| Compound | System | Theory | Remark | Result |
|---|---|---|---|---|
| CH2NH2* → CHNH2* + H* on Mo(111) | - | rev-vdW-DF2 | not checked against measurements | reaction energy at infinite separation of the adsorbed species 0.00 eV |
| InGaZnO4 (space group R3m) doped with 1.4×10²¹ cm⁻³ Hf on 11.1% of the Ga sites | crystal with Ga and Zn in separate layers, periodic array of neutral dopants, at the undoped r2SCAN lattice, no spin-orbit coupling | DFT-r2SCAN | the same calculation in HSE06 missed its lab check | calculated electron-induced band gap change in the pristine host (jellium model, equal carrier density) -0.002 eV; absorption-edge blueshift for the pristine host with as many added electrons and a uniform compensating background 1.355 eV; optical effective mass of the undoped host with the same number of electrons added in a jellium background 0.465 mₑ; unscreened plasma frequency of the undoped host with the same number of electrons in a jellium background 2.01 eV |
| hydroxylated (-111) surface of monoclinic ZrO2 with 4.5 bridging OH groups per nm² | Cl atom (bonded to Hf, and to Zr of the surface; one of 2 alike) of intact adsorbed HfCl4, coverage 0.75 per nm² | HSE06 ΔSCF on r2SCAN+rVV10 geometries | not checked against measurements; a bond of the surface opens | Cl 2p3/2 binding energy shift relative to Cl bonded to Hf in gas-phase HfCl4 -2.59 eV |
| solid Ti(C5Me5)(C3H3N2)Cl2 (C3H3N2 has SMILES c1cn[n-]c1) | molecular crystal, space group P21/c, 4 formula units per primitive cell | r2SCAN+rVV10//rev-vdW-DF2 | the same calculation in rev-vdW-DF2 missed its lab check on differences between like compounds | vibrationless sublimation energy Δ_subE at 0 K 131.9 kJ/mol; heat of sublimation at 298 K (approximated as static energy − 2RT) 126.9 kJ/mol |
| CO adsorbed on the silicon-terminated (112) face of tetragonal MoSi2 already carrying 15.7 silicon adatoms per square nanometer | 1.65 nm² cell | r2SCAN+rVV10//rev-vdW-DF2 | the same calculation in rev-vdW-DF2 missed its lab check on clean surfaces; the surface itself rearranges; the layer rearranges into a lower form than its reference; the search may have missed a lower arrangement of the layer; the layer is metastable | adsorption energy, with more negative values meaning stronger binding -1.00 eV |
| the reaction Ta(NH)I2* → Ta(HI)NI* on N-terminated ε-TaN(10-11) | - | harmonic transition-state theory on RPBE//rev-vdW-DF2 | - | log₁₀ of the forward rate constant k_f (s⁻¹) at 200 °C -12.7; log₁₀ of the forward rate constant k_f (s⁻¹) at 300 °C -8.1; log₁₀ of the forward rate constant k_f (s⁻¹) at 400 °C -4.8; base-10 logarithm of the reverse reaction rate constant in s⁻¹ at 300 °C 7.4 |
| O vacancy with added F near the amorphous SiO2/amorphous InGaZnO4 interface (model 2) | 5.7 Å into the amorphous SiO2 from interface 1 | HISS | one site in one model; shallow levels aren't counted | q for E_VBM ≤ E_F ≤ E_CBM in a-InGaZnO4 1 e |
| hydroxylated monoclinic HfO2(-111) surface with terminal and bridging OH densities of 2.3 and 2.3 nm⁻², respectively | reaction O-H* + Si(nPr)Cl3 → O-Si(nPr)Cl2* + HCl (first ligand exchange), 1.31 nm² cell | RPBE//r2SCAN+rVV10 | r2SCAN+rVV10 missed its lab check on barriers; a lower path may exist | ΔE‡ (from the start of the path) 0.51 eV; saddle-point energy relative to the separated reactants 1.30 eV; reverse activation energy from an intermediate 1.45 eV; E_a,overall incl. desorption (largest energy increase from any state to a later one) 1.30 eV |
| reaction Ru(Me-amd)2* + H* → Ru(Me-amd)* + HMe-amd* on Al-terminated RuAl(100) | HMe-amd: N,N'-dimethylacetamidine, Me-amd: N,N'-dimethylacetamidinate | RPBE//rev-vdW-DF2 | only an estimate, as no saddle converged | activation barrier with respect to the separately adsorbed reactants 1.96 eV |
| a-InGaZnO4 with OH coverage of 6.9 nm⁻² | N atom (bonded to 2 C and Ta; one of 2 alike) of intact adsorbed Ta(NMe2)5, coverage 0.86 per nm² | r2SCAN ΔSCF on r2SCAN+rVV10 geometries | its lab check passed, but had no case like this; one small patch, and a learned potential made the glass; the surface is metastable, as it has a lower form; at best metastable, as a reacted form is lower | E_B(N 1s) (adsorbate-free surface E_vac = 0, calibrated to one experimental line) 402.10 eV |
| rutile titania | Mn in an interstitial position (Mn_i) | DFT-r2SCAN | - | nearest-neighbor Mn-O distance (charge state +7) 1.62 Å; nearest-neighbor Mn-O distance (charge state +6) 1.64 Å; nearest-neighbor Mn-O distance (charge state +4) 1.82 Å; nearest-neighbor Mn-O distance (charge state +2) 1.84 Å; nearest-neighbor Mn-O distance (charge state +1) 1.90 Å |
| amorphous WO3 with 4.1 OH/nm² (model of the native oxide on W) | reaction [C4H12NSi]H* + Hf(NMe2)4 → [C4H12NSi]Hf(NMe2)3* + HNMe2 (Hf(NMe2)4 = tetrakis(dimethylamido)hafnium) at a full inhibitor layer of bis(dimethylamino)dimethylsilane (bound by SiMe2(NMe2)2 + 2 H* → SiC4H13N* + C2H7N; 2.0 per nm²), less one molecule per cell,, 1.46 nm² cell, gas at 10 Pa | transition-state theory on optB88-vdW//r2SCAN+rVV10 | not checked against measurements; one patch of a glass that a learned potential made; with estimated vibrations | k_B T² d ln k/dT for the reaction from the adsorbed state at 250 °C 0.94 eV; log10(k/s⁻¹) from the adsorbed state at 250 °C 2.2; log10 of the rate constant of the reverse reaction in s⁻¹ at 250 °C 5.5; Arrhenius activation energy for product desorption into the gas phase at 250 °C 0.64 eV; common logarithm of k_des in s⁻¹ for the volatile product at 250 °C 9.3; lg of the reactive collision probability at the surface at 250 °C -6.4 |